DFT results

Crystal  Symmetry  Case  Functional  Remark  Surface energy [J m-2]
Ta<sub>2</sub>Mo<sub>2</sub>C<sub>3</sub> (1 1 0) surface  No. 129  -  r²SCAN  -  1.83
Ti<sub>3</sub>BeO (1 3 0) surface  No. 63  -  r²SCAN  -  1.99
Co<sub>3</sub>NiAlSi<sub>3</sub> (0 2 1) surface  No. 1  spin-paired calculation  r²SCAN  -  2.14
TaOI<sub>2</sub>Br (1 0 0) surface  No. 12  -  r²SCAN+rVV10  -  0.17
Nb<sub>6</sub>Mn<sub>6</sub>ZnGaSi<sub>4</sub> (02-21) surface  No. 143  -  r²SCAN  -  2.34
Na2CuSb  Cmcm  (100) surface  r²SCAN  -  0.34
L10 FeNi  P4/mmm  (100) surface  r²SCAN  -  2.57
As2Te3  R3c  (0001) surface  r²SCAN+rVV10  may be polar  0.20
CaPd<sub>4</sub>Ga<sub>3</sub> (10-15) surface  No. 194  -  r²SCAN  -  1.08
Cu<sub>3</sub>O<sub>4</sub> (1 0 0) surface  No. 14  -  r²SCAN  -  0.90
HfFe (1 3 0) surface  No. 63  -  r²SCAN  -  1.94
Mn<sub>5</sub>Rh<sub>4</sub>Pt (01-15) surface  No. 166  -  r²SCAN  -  2.18
ScRe<sub>2</sub>C<sub>2</sub> (0001) surface  No. 164  -  r²SCAN  -  3.22
MoRe<sub>4</sub>C<sub>3</sub> (10-12) surface  No. 187  -  r²SCAN  -  3.79
Fe<sub>3</sub>Se<sub>4</sub> (triiron tetraselenide)  No. 12  (1 0 1) surface plane  r²SCAN  -  0.05
V<sub>3</sub>Mn<sub>4</sub>C<sub>5</sub> (01-11) surface  No. 164  -  r²SCAN  -  1.95
Cd<sub>2</sub>Nb<sub>2</sub>O<sub>6</sub>F (2 1 1) surface  No. 227  -  r²SCAN  perhaps lowered by a distortion  0.81
Mn14CoGe  Pm-3m  (210) surface  r²SCAN  -  1.61
LaPtIn  P-62m  (11-20) surface  r²SCAN  -  1.07
BaAuAs (10-12) surface  No. 194  -  r²SCAN  -  0.60
NaFe<sub>4</sub>In<sub>2</sub>SbO<sub>12</sub> (0001) surface  No. 146  -  r²SCAN+U  -  1.21
Mn<sub>3</sub>Si (trimanganese silicide)  No. 221  (1 1 1) surface plane  r²SCAN  -  1.75
Mg<sub>2</sub>SiO<sub>4</sub> (magnesium orthosilicate)  No. 36  (1 3 1) surface plane  r²SCAN  -  0.93
CoPd<sub>5</sub>Si<sub>2</sub> (0 1 1) surface  No. 26  -  r²SCAN  -  1.57
MnCu2  Cmme  (100) surface  r²SCAN  -  1.67
Mg<sub>2</sub>NbN<sub>3</sub> (11-23) surface  No. 161  -  r²SCAN  -  1.53
L21 Co<sub>2</sub>TiGe (1 1 1) surface  -  -  r²SCAN  -  2.54
FeSiP<sub>3</sub>O<sub>11</sub> (01-12) surface  No. 167  -  r²SCAN+U  may be polar  1.02
NiPd<sub>3</sub>S (10-10) surface  No. 167  spin-paired calculation  r²SCAN  -  1.10
tetragonal MnCuAs  P4/nmm  (110) surface  r²SCAN  -  0.72
Y<sub>2</sub>Fe<sub>3</sub>Ru (10-17) surface  No. 166  -  r²SCAN  -  1.70
AgInS<sub>2</sub> (AIS)  No. 156  (01-11) surface plane  r²SCAN  -  0.33